First-principles data

We ran DFT (PBEsol) on monoclinic In₂AlY₃O₉ (Cc, No. 9) and found that its bulk modulus is 161 GPa. We ran HSE06 hybrid DFT on AlPt2In (Cmcm) (on the lattice of MgPt2In) and found that its calculated band gap is 0.0 eV. When tetragonal Mg₄PbSeTe₄ (I4/mmm, No. 139) (at 4 GPa) is calculated with r2SCAN meta-GGA (remark: doubtful), the mean electronic relative permittivity is 9.884 and the long-wavelength refractive index (mean over directions) is 3.144. When trigonal YLaO₃ (P-3m1, No. 164) is calculated with DD-r2SCANH, the calculated band gap is 6.3 eV.